First-principles data

We ran r²SCAN on Cu1 Nb1 Pt2 [Pmmn, orthorhombic] and found that its N(EF) is 0.42 per eV per atom. When Au3 Ga4 Pd1 Y2 [P-4m2, tetragonal] is calculated with r²SCAN, the N(EF) is 0.46 per eV per atom.